DFT results

[HSE06] 3R-molybdenum disulphide, molybdenum-site gold: shortest Au–S bond length, q = -2 = 2.32 angstrom, distance of the Au atom from the lattice site, charge -2 = 0.62 angstrom